Within HSE06, Na2SnCl5F (Cm) (remark: doubtful: the cell and its end members may not have kept one structure) is found to have an excess enthalpy over a mechanical mixture of P-31m Na2SnF6 and P-31m Na2SnCl6 of 8.912 meV/atom.